We ran r2SCAN on an O atom (bonded to 1 Ga and 3 Zn; 3.70 Å from the defect) at interstitial H (charge -1; as a hydroxyl; nearest metals Ga at 2.4 Å, Zn at 2.5 Å, Zn at 2.6 Å, Ga at 2.8 Å and Ga at 3.0 Å) in amorphous In-Ga-Zn oxide (In:Ga:Zn = 1:1:4) (remark: such values missed their lab check; a learned potential made the glass; it may ionize in a larger cell; metals trap two of the electrons, and in HSE06 such forms are almost never as stable as charge +1) and found that its ¹⁷O quadrupole coupling constant (C_Q) is -2.88 MHz and its asymmetry ηQ of the quadrupole coupling tensor is 0.78. We ran r2SCAN on an O atom (bonded to 2 Ga and 1 Zn; 3.53 Å from the defect) at an O vacancy (charge +2; the missing O was bonded to 1 In and 2 Ga; nearest metals In at 2.2 Å, Ga at 3.0 Å, Ga at 3.0 Å, Zn at 3.1 Å and Ga at 3.4 Å) in amorphous oxide with a metal composition of In:Ga:Zn = 1:1:2 (remark: such values missed their lab check; a learned potential made the glass) and found that its ¹⁷O quadrupole coupling constant (C_Q) is 4.62 MHz and its asymmetry ηQ of the quadrupole coupling tensor is 0.04. We ran HSE06 on r2SCAN geometries on an O atom (bonded to 1 In, 1 Ga and 2 Zn; 3.28 Å from the defect) at an O vacancy holding two H (charge +2; as one H on metal and a hydroxyl; the missing O was bonded to 2 In and 1 Ga; nearest metals Ga at 1.8 Å, In at 2.1 Å, In at 3.0 Å, Ga at 3.7 Å and Ga at 3.7 Å) in non-crystalline InGaZnO4 (remark: such values missed their lab check; a learned potential made the glass) and found that its ¹⁷O quadrupole coupling constant (C_Q) is 3.68 MHz. We ran LAK on r2SCAN geometries on an O atom (bonded to 3 In; 2.63 Å from the defect) at an O vacancy holding one H (charge +1; as H on metal; the missing O was bonded to 1 In, 1 Ga and 1 Zn; nearest metals Ga at 1.8 Å, In at 2.1 Å, Zn at 2.4 Å, In at 3.2 Å and Zn at 3.3 Å) in amorphous oxide with a metal composition of In:Ga:Zn = 4:2:3 (remark: such values missed their lab check; a learned potential made the glass) and found that its ¹⁷O quadrupole coupling constant (C_Q) is 4.38 MHz. We ran LAK on r2SCAN geometries on an O atom (bonded to 4 In; 2.84 Å from the defect) at interstitial H (charge -1; as H on metal; nearest metals In at 2.0 Å, In at 2.0 Å, In at 2.8 Å, In at 2.9 Å and In at 3.0 Å) in amorphous oxide with a metal composition of In:Ga:Zn = 3:1:1 (remark: such values missed their lab check; a learned potential made the glass; usually not the lowest form at this charge; includes a lasting rearrangement of the glass) and found that its ¹⁷O quadrupole coupling constant (C_Q) is 2.21 MHz. We ran HSE06 on r2SCAN geometries on an O atom (bonded to 1 In, 1 Ga and 1 Zn; 3.90 Å from the defect) at interstitial H (charge +1; as a hydroxyl; nearest metals In at 2.3 Å, In at 2.6 Å, In at 2.7 Å, In at 2.7 Å and Ga at 3.0 Å) in amorphous oxide with a metal composition of In:Ga:Zn = 2:2:1 (remark: such values missed their lab check; a learned potential made the glass; includes a lasting rearrangement of the glass) and found that its ¹⁷O quadrupole coupling constant (C_Q) is 4.34 MHz. When an O atom (bonded to 4 In at 2.07 to 2.33 Å) (the lower in coupling of 2 such) in amorphous In-Ga-Zn oxide (In:Ga:Zn = 10:1:1) (defect-free, quenched sample 3) is calculated with r2SCAN with semicore states (remark: such values missed their lab check; a learned potential made the glass), the ¹⁷O quadrupole coupling constant (C_Q) is -3.07 MHz. We ran r2SCAN on an O atom (bonded to 1 In and 3 Zn; 3.27 Å from the defect) at an O vacancy holding one H (charge -1; as H on metal; the missing O was bonded to 2 Ga and 2 Zn; nearest metals Ga at 1.3 Å, Zn at 1.8 Å, Zn at 2.0 Å, Zn at 3.1 Å and Ga at 3.6 Å) in amorphous oxide with a metal composition of In:Ga:Zn = 1:3:6 (remark: such values missed their lab check; a learned potential made the glass; metals trap two of the electrons, and in HSE06 such forms are almost never as stable as charge +1; includes a lasting rearrangement of the glass) and found that its ¹⁷O quadrupole coupling constant (C_Q) is -2.00 MHz and its asymmetry ηQ of the quadrupole coupling tensor is 0.80. We ran HSE06 on r2SCAN geometries on an O atom (bonded to 3 In at 2.10 to 2.13 Å) in amorphous In2O3 (defect-free, quenched sample 4) (remark: such values missed their lab check; a learned potential made the glass) and found that its ¹⁷O quadrupole coupling constant (C_Q) is 5.15 MHz. When an O atom (bonded to 2 In and 2 Zn at 1.98 to 2.20 Å) in amorphous In-Zn mixed oxide with a molar In-to-Zn ratio of 1:3 (quenched sample no. 1, free of defects) is calculated with r2SCAN (remark: such values missed their lab check; a learned potential made the glass), the ¹⁷O quadrupole coupling constant (C_Q) is 2.21 MHz and the asymmetry ηQ of the quadrupole coupling tensor is 0.81. When an O atom (bonded to 3 In and 1 Zn; 3.59 Å from the defect) at interstitial H (charge -1; as a hydroxyl; nearest metals Zn at 2.4 Å, Zn at 2.5 Å, In at 2.5 Å, In at 2.6 Å and In at 2.7 Å) in amorphous In-Zn mixed oxide with a molar In-to-Zn ratio of 1:1 is calculated with LAK on r2SCAN geometries (remark: such values missed their lab check; a learned potential made the glass; it may ionize in a larger cell; metals trap two of the electrons, and in HSE06 such forms are almost never as stable as charge +1; includes a lasting rearrangement of the glass), the ¹⁷O quadrupole coupling constant (C_Q) is 2.16 MHz. We ran LAK on r2SCAN geometries on an O atom (bonded to 2 In and 1 Ga at 1.88 to 2.16 Å) in amorphous In-Ga oxide (In:Ga = 2:1) (defect-free, quenched sample 1) (remark: such values missed their lab check; a learned potential made the glass) and found that its ¹⁷O quadrupole coupling constant (C_Q) is 4.93 MHz.